With r2SCAN, we obtain for V3Nb2Ge (R-3m) a permittivity at 633 nm (ε1) of -0.50 and a permittivity at 633 nm (ε2) of 34.

Calculations on the 155Gd Mössbauer spectrum of AuGdBaSe3 (Cmcm) with r2SCAN+rVV10 yield an isomer shift against a source in SmPd3 (Gd) of 0.59 mm/s, a quadrupole coupling (Gd) of 2.32 mm/s, a field gradient Vzz (Gd) of 5.27 ×10²¹ V/m² and a field gradient's asymmetry (Gd) of 0.49.

Calculations on Y4IrPd3 (P4/mmm) with r2SCAN yield an absorption of a small sphere in water (400 to 700 nm) of 29 μm²/μm³ and an absorption of a small sphere in water (700 to 1350 nm) of 7.2 μm²/μm³.

Calculations on HoPmK2Te4 (P2/m) with r2SCAN+rVV10 yield an electron mass (along b) of 0.41 m_e, an electron mass (along a) of 0.46 m_e and an electron mass (normal to the ab plane) of 0.78 m_e.